Simulation summary

At the CCSD(T)//ωB97X-D3(BJ) level, the gas-phase ion-pair formation e⁻ + MeSH → CH2SH⁺ + H⁻ + e⁻ (parent molecule: methanethiol) (remark: not checked against measurements) shows a thermodynamic energy threshold E_thr at 0 K of 10.82 eV.
According to DD-PBE0, N on O's site in amorphous In-Ga-Zn oxide (In:Ga:Zn = 3:1:2) (at an O site originally bonded to Zn at 1.94 Å, Ga at 1.95 Å, Zn at 2.06 Å, In at 2.24 Å) (remark: a learned potential made the glass; not checked against measurements, and a related check on crystals missed; one site in one model; may include the glass's own relaxation) has an Ec − ε(+1/-1) of 1.08 eV and an ε(+1/-1) − Ev of 1.79 eV.
At the transition-state theory on r2SCAN+rVV10 level, MoCl5 adsorbed on a full inhibitor layer of trimethoxy(phenyl)silane (bound by SiPh(OMe)3 → SiC9H13O3* + ½ H2; 1.3 per nm²), less one molecule per cell, on bare (110) face of molybdenum (1.54 nm² cell) (remark: not checked against measurements; a better pose may have been missed; the adsorbed precursor is ionized, so this holds only at about one per cell; with estimated vibrations) shows an Arrhenius parameter Ea of molecular desorption at 400 °C of 1.18 eV, a log10 of the pre-exponential factor for molecular desorption in s⁻¹ at 400 °C of 16.8, a lg(k_des/s⁻¹), molecular desorption, T = 250 °C of 5.5, a lg(k_des/s⁻¹), molecular desorption, T = 400 °C of 8.0 and a lg(k_des/s⁻¹), molecular desorption, T = 550 °C of 9.6.
According to transition-state theory on HSE06//r2SCAN+rVV10 with r2SCAN+rVV10's prefactor, a single Rh adatom on bare wurtzite ZnO(10-10) (remark: the same calculation in r2SCAN+rVV10 missed its lab check on barriers; only a scale, as the barrier is under 3 kT) has an adatom hop rate per path along the easy diffusion direction at 250 °C of 9.6e+10 s⁻¹ and an adatom hop rate per path along the easy diffusion direction at 400 °C of 1.8e+11 s⁻¹.
At the r2SCAN+rVV10//rev-vdW-DF2 level, the (1 1 0) surface of CoSi (P2_13) (outer planes as cut: Si/Si/CoSi/Co at depths of 0.0/0.4/1.0/1.6 Å) (remark: not checked against measurements) shows a surface energy γ (at mid-range chemical potentials) of 2.6 J m-2.
At the binary-encounter-Bethe (BEB) theory on Hartree-Fock orbitals with an ωB97M-V threshold level, gaseous MoCp2Br (name: bromobis(cyclopentadienyl)molybdenum) (remark: not checked against measurements; its ionization threshold is unsure; Hartree-Fock's electronic state may differ from DFT's) shows a peak total electron-impact ionisation cross-section of 31.1 Å² and an E(σ_max) for electron-impact ionization of 70 eV.
At the CCSD(T)//ωB97X-D3(BJ) level, the metathesis reaction MoF6 + AlH3 → MoHF5 + AlH2F in the gas phase (remark: not checked against measurements; its basis overbinds saddles with such heavy atoms, so the barrier is probably too low) shows an enthalpy of the singlet transition state for step 1 of 2 relative to the separated reactants at 298 K of -5.8 kJ mol⁻¹.
At the HSE06 level, a substitutional C impurity at the O site in monoclinic HfO2 (on the O site with 3 Hf neighbours at a mean 2.08 Å, net spin 1 μB at charge +5 and 0 μB at charge +4) (remark: it has rearranged away from the named sites; one charge is never the lowest (negative U)) shows an ε(+5/+4) − Ev of 1.38 eV and an Ec − ε(+5/+4) of 4.34 eV.
According to r2SCAN, an O atom (bonded to 2 In and 1 Ga at 1.82 to 2.44 Å) in amorphous InGaZnO4 of low density (5.24 g/cm³) (defect-free, quenched sample 4) (remark: such values missed their lab check; a learned potential made the glass) has a NQCC C_Q for ¹⁷O of 5.97 MHz and an asymmetry parameter of the nuclear quadrupole interaction of 0.34.
According to harmonic transition-state theory on rev-vdW-DF2, the reaction HCOOH* + Cl* → HCOO* + HCl* on Rh(111) (remark: this method missed its lab check on barriers) has a log10 of the forward rate constant in site⁻¹ s⁻¹ at 200 °C and unit coverages of 4.1, a log10 of the forward rate constant in site⁻¹ s⁻¹ at 300 °C and unit coverages of 5.7, a log10 of the forward rate constant in site⁻¹ s⁻¹ at 400 °C and unit coverages of 6.9 and a log10 of the reverse reaction rate per site in s⁻¹ at unit coverages and 300 °C of 11.7.
According to r2SCAN, the Σ19 (331)[1-10] symmetric tilt grain boundary in rock-salt MgO (remark: from thin grains and few k-points, so it can be tenths of an eV off) has a computed band gap Eg of 3.91 eV.
At the ωB97X-D3(BJ) level, gaseous TiCl4(NH3)⁻ (doublet, anion of: amminetetrachlorotitanium) shows a Hirshfeld charge on Ti of 0.23 e, a least positive Hirshfeld partial charge among the chlorine atoms of -0.36 e, a most positive stockholder (Hirshfeld) charge of any Cl atom of -0.35 e, a q_Hirshfeld(NH3) of 0.17 e, an integrated spin density on the Ti atom (Hirshfeld partitioning) of 0.90 and a lowest Hirshfeld atomic spin density among the Cl atoms of 0.02.
According to HSE06 on r2SCAN geometries, an extra Na atom in amorphous SrTiO3 (charge +1, mean over cells) (remark: not checked against measurements; a learned potential made the glass) has a barrier to diffuse 10 Å from its lowest-energy site of 1.52 eV.
According to HSE06 on r2SCAN geometries, an excess Ba atom in non-crystalline Al2O3 (Fermi level at mid-gap) (remark: not checked against measurements; a learned potential made the glass) has an energetically favoured charge state of 2 e.
At the r2SCAN+rVV10 level, the reaction AsH3(g) → AsH2* + H* (dissociative adsorption) at the two atoms of one dimer (bare Ge and bare Ge) on otherwise Cl-covered Ge(001)-2×1 (2.56 nm² cell) (remark: this method missed its lab check on barriers) shows an activation barrier from the adsorbed state of 0.83 eV, an ETS − E(separated reactants) of -0.44 eV and an Ea,rev of 1.52 eV.
At the r2SCAN level, interstitial H near the interface of Si3N4 with Al0.25Ga0.75N of either polarity (1.7 Å into the amorphous Si3N4 from interface 1, the metal face, (0001), of Al0.25Ga0.75N against Si3N4, bonded to 1 N at charge +1, bonded to 1 Ga at charge -1) (remark: one site in one model; one charge is only metastable; the defect moves or rebonds away from this site; the H stays a proton, with its electrons on the stack's own atoms; the same calculation in HSE06 missed its lab check) shows a thermodynamic charge transition level ε(+1/0) referenced to the Al0.25Ga0.75N valence band maximum of 2.91 eV.
At the r2SCAN on HSE06 geometries level, a native Ga interstitial in wurtzite GaN (P6_3mc) (charge +2, spin 1/2, about C3v symmetry, nucleus: N with 4 Ga at 1.94 to 1.95 Å, 4.91 Å from the atom with the most spin, mean of 3 alike) shows a CQ(¹⁴N) of 0.18 MHz and a Voronoi spin population of the atom of 0.010 electrons.
According to r2SCAN, H at the Mo/TiN coincidence phase boundary, (110) plane of Mo against the N-terminated (111) plane of TiN (one solute atom per 0.98 nm², matched at 14:13 surface cells, rotated by 0.8°, TiN strained by 0.2% and -2.7%) (remark: not checked against measurements; an idealized interface, with no sites tried inside the TiN; the fracture surfaces are metastable) has a free-surface segregation energy (interstitial, bulk Mo reference, solute on the Mo fracture face, negative = binding) of -1.57 eV.
At the TASK level, a Ga dangling bond (backed by three N) with added H near the interface of SiO2 on GaN(1-100) (0.6 Å into the GaN from interface 1) (remark: one site in one model; a lower structure may be missing; the passivant doesn't stay bonded at the defect; the defect moves or rebonds away from this site; the same calculation in HSE06 missed its lab check) shows a thermodynamic charge transition level ε(+2/0) referenced to the GaN valence band maximum of 1.27 eV.
According to one-shot HSE06 on r2SCAN+rVV10 orbitals and geometries, a freestanding ZrO2 membrane with (-101) faces and 8 cation layers, derived from the monoclinic P21/c polymorph (with 5 H2O taken up on each face per 35 Å² cell) (remark: this method missed its lab check; some molecules are loosely bound and turn easily; sensitive to the arrangement of H; the k-mesh can miss a band edge) has an ionisation potential from the bulk valence band maximum averaged over the two faces of 6.97 eV.
At the r2SCAN+rVV10 level, TiO2 (anatase, 8 f.u. cell, 6 Zr in place of Ti) (one quasi-random cell, stress-free, space group P-1) (remark: not checked against measurements) shows an average distance from Ti to its bonded neighbors of 1.974 Å, a shortest bond distance involving titanium of 1.936 Å, an effective CN of Ti atoms of 5.9, a largest Ti displacement magnitude u_max from ideal positions of 0.06 Å, an average distance from Zr to its bonded neighbors of 2.083 Å and a shortest bond distance involving zirconium of 2.034 Å.
According to r2SCAN+rVV10, interstitial Mg in rhombohedral Sb2Te3 has a net atomic charge of Mg from Bader analysis, defect charge state +2 of 1.62 e.
According to RPBE//rev-vdW-DF2, scission of surface-bound COOH into surface-bound CO and OH on Ni(111) has a forward barrier Ea,fwd, referenced to the adsorbed reactant of 0.42 eV.
At the r2SCAN ΔSCF on r2SCAN+rVV10 geometries level, a C atom (in C2H5Zn; bonded to 3 H and C) of the adsorbed product of the step ZnEt2 → ZnEt* + Et* on Ru(0001), with a quarter layer of O in hcp hollows (2×2) (coverage 0.99 per nm²) (remark: not checked against measurements; the product may have lower forms) shows an initial-state part of the C 1s shift (relative to C bonded to 3 H and C in gaseous ZnEt2, after adding the adsorbate-free surface's work function) of 0.69 eV.
According to RPBE-D3//r2SCAN+rVV10, SiH2Cl2 on amorphous SiO2 with 2.1 trimethylsiloxy (OSiMe3) and 2.1 OH groups per nm² (coverage 0.69 per nm², intact) (remark: not checked against measurements; distant slab atoms move, so it may depend on the cell's size; one small patch, and a learned potential made the glass; the surface is metastable, as it has a lower form) has an adsorption energy E_ads (negative = exothermic) of -0.44 eV.
According to PBE0-D3(BJ), gaseous Cr(vtms)(CO)5 (vtms: vinyltrimethylsilane) has a shortest center-to-ligand Cr-C distance of 1.844 Å, a longest Cr-C bond length, centre to ligand of 2.333 Å, an intrinsic atomic orbital charge on the central Cr of 0.38 e and a Bader partial charge on the Cr centre of 1.16 e.
At the HISS level, interstitial F in amorphous In-Ga oxide (In:Ga = 3:1) (at a site where it rests at charge -1 as a fluoride ion, with F bonded to Ga at 2.06 Å, In at 2.15 Å, Fermi level at the conduction band minimum, against ½F2) (remark: a learned potential made the glass; not checked against measurements; one site in one model) shows an E_f (q = -1) of -3.16 eV.
At the HSE06 on r2SCAN geometries level, an O atom (bonded to 4 In at 2.14 to 2.45 Å) in amorphous multicomponent oxide with In, Ga and Zn cations in a mole ratio of 5:1:3 (defect-free, quenched sample 4) (remark: such values missed their lab check; a learned potential made the glass; the sign means little, as η is near 1) shows a NQCC C_Q for ¹⁷O of 2.62 MHz.
According to LAK on r2SCAN geometries, a Ga atom (bonded to 6 O; 3.63 Å from the defect) at an O vacancy (charge 0; the missing O was bonded to 1 In and 3 Ga; nearest metals Ga at 1.3 Å, In at 2.2 Å, Ga at 2.4 Å, Ga at 3.0 Å and In at 3.5 Å) in amorphous In-Ga oxide (In:Ga = 1:5) (remark: such values missed their lab check; a learned potential made the glass) has a C_Q(⁷¹Ga) of -10.7 MHz.
At the HSE06 level, Cl on a lattice site in cubic diamond (C) (charge +1, spin 1, about C2v symmetry) shows a total net spin on carbon atoms of 1.71 electrons and a total net spin on chlorine atoms of 0.29 electrons.
According to HSE06 on r2SCAN geometries, an O atom (bonded to 4 Zn; 3.08 Å from the defect) at interstitial H (charge -1; as a hydroxyl; nearest metals Zn at 2.4 Å, Zn at 2.7 Å, In at 2.7 Å, In at 2.7 Å and In at 2.8 Å) in amorphous multicomponent oxide with In, Ga and Zn cations in a mole ratio of 1:3:6 (remark: such values missed their lab check; a learned potential made the glass; metals trap two of the electrons, and in HSE06 such forms are almost never as stable as charge +1; includes a lasting rearrangement of the glass) has a NQCC C_Q for ¹⁷O of -1.55 MHz.
According to RPBE//PBE0-D3(BJ), the gas-phase reaction cyclo[CH(SiH3)CHCHCHCH] → cyclo[C(SiH2)CHCHCHCH] + H2 (remark: not checked against measurements) has an enthalpy change for the reaction at 298 K of 150.5 kJ mol⁻¹.